Computed values

Calculations on Sr4Ti3O10 in the Ruddlesden-Popper structure ((001) film at +2% biaxial strain, space group Aea2, the ideal Ruddlesden-Popper cell's axes a ≤ b) with PBEsol on r2SCAN+rVV10 geometries (remark: not checked against measurements) yield an average Born effective charge of Sr along the a axis of 2.47 e, a ⟨Z*bb⟩ of Sr of 2.47 e, an average dynamical effective charge of strontium in the c direction of 2.66 e, an average Born effective charge of Ti along the a axis of 6.37 e, a ⟨Z*bb⟩ of Ti of 6.37 e and an average dynamical effective charge of titanium in the c direction of 6.22 e. With PBEsol on r2SCAN+rVV10 geometries, we obtain for perovskite-phase SrTiO3 with Zr occupying 1 of the Ti sites in 4 formula units (film orientation: (111), biaxial strain: +2%, SG: P1, axes: pseudocubic, a ≤ b ≤ c) (remark: not checked against measurements; for one orientation of the dopants) an average Born effective charge of Sr along the a axis of 2.51 e, a ⟨Z*bb⟩ of Sr of 2.53 e, an average dynamical effective charge of strontium in the c direction of 2.57 e, an average Born effective charge of Zr along the a axis of 6.50 e, a ⟨Z*bb⟩ of Zr of 6.47 e and an average dynamical effective charge of zirconium in the c direction of 6.49 e. With PBEsol on r2SCAN+rVV10 geometries, we obtain for perovskite SrZrO3 with 4 Ca for Sr in 8 formula units (one quasi-random cell, stress-free, space group Pm, pseudocubic axes a ≤ b ≤ c) (remark: not checked against measurements) an average Born effective charge of Sr along the a axis of 2.41 e, a ⟨Z*bb⟩ of Sr of 2.54 e, an average dynamical effective charge of strontium in the c direction of 2.42 e, an average Born effective charge of Ca along the a axis of 2.40 e, a ⟨Z*bb⟩ of Ca of 2.38 e and an average dynamical effective charge of calcium in the c direction of 2.58 e. With PBEsol on r2SCAN+rVV10 geometries, we obtain for (Y, Nb) co-doped SrHfO3 perovskite (1 Y and 1 Nb on Hf sites per 8 f.u.) (lowest-energy config. found, stress = 0, SG P-1, pseudocubic a ≤ b ≤ c) (remark: not checked against measurements) an average Born effective charge of Sr along the a axis of 2.46 e, a ⟨Z*bb⟩ of Sr of 2.54 e, an average dynamical effective charge of strontium in the c direction of 2.53 e, an average Born effective charge of Hf along the a axis of 5.78 e, a ⟨Z*bb⟩ of Hf of 5.78 e and an average dynamical effective charge of hafnium in the c direction of 5.69 e. With PBEsol on r2SCAN+rVV10 geometries, we obtain for perovskite SrTiO3 with 1 La for Sr and 1 Al for Ti in 4 formula units (lowest arrangement found, (001) film at -1% biaxial strain, space group P2, pseudocubic axes a ≤ b) (remark: not checked against measurements; for one orientation of the dopants) an average Born effective charge of Sr along the a axis of 2.58 e, a ⟨Z*bb⟩ of Sr of 2.51 e, an average dynamical effective charge of strontium in the c direction of 2.67 e, an average Born effective charge of La along the a axis of 4.10 e, a ⟨Z*bb⟩ of La of 4.39 e and an average dynamical effective charge of lanthanum in the c direction of 4.35 e. With PBEsol on r2SCAN+rVV10 geometries, we obtain for Pb-doped Sr3Ti2O7 (Ruddlesden-Popper phase, 1 Sr replaced per 2 formula units) (stress-free, space group P1, the ideal Ruddlesden-Popper cell's axes a ≤ b) (remark: not checked against measurements) an average Born effective charge of Sr along the a axis of 2.48 e, a ⟨Z*bb⟩ of Sr of 2.49 e, an average dynamical effective charge of strontium in the c direction of 2.66 e, an average Born effective charge of Pb along the a axis of 3.34 e, a ⟨Z*bb⟩ of Pb of 3.24 e and an average dynamical effective charge of lead in the c direction of 3.98 e. Calculations on a superlattice of alternating (111) layers of rock-salt SrO and BaO ((m, n) = (2, 1) cation planes, stress σ = 0, SG P-3m1, pc axes a ≤ b ≤ c) with PBEsol on r2SCAN+rVV10 geometries (remark: not checked against measurements) yield an average Born effective charge of Sr along the a axis of 2.48 e, a ⟨Z*bb⟩ of Sr of 2.48 e, an average dynamical effective charge of strontium in the c direction of 2.48 e, an average Born effective charge of Ba along the a axis of 2.73 e, a ⟨Z*bb⟩ of Ba of 2.73 e and an average dynamical effective charge of barium in the c direction of 2.73 e. Calculations on perovskite-phase SrTiO3 with Hf occupying 1 of the Ti sites in 4 formula units (coherent epitaxial (001) film on SrVO3 substrate, space group P4, axes apc ≤ bpc) with PBEsol on r2SCAN+rVV10 geometries (remark: not checked against measurements; for one orientation of the dopants) yield an average Born effective charge of Sr along the a axis of 2.47 e, a ⟨Z*bb⟩ of Sr of 2.47 e, an average dynamical effective charge of strontium in the c direction of 2.68 e, an average Born effective charge of Hf along the a axis of 6.40 e, a ⟨Z*bb⟩ of Hf of 6.40 e and an average dynamical effective charge of hafnium in the c direction of 6.10 e.